## Ca2 S1 Se3 Te1 Zn3 (space group Cm)
PBEsol results
incompressibility: 44 GPa

## Cd3 Mg1 S2 Se1 Te1 (space group Amm2)
LDA results
incompressibility: 56 GPa

## Al1 Ga1 Pd1 (space group F-43m)
HSE06 results
incompressibility: 115 GPa

## CaV2Ga4 (space group I4/mmm)
HSE06 results
incompressibility: 111 GPa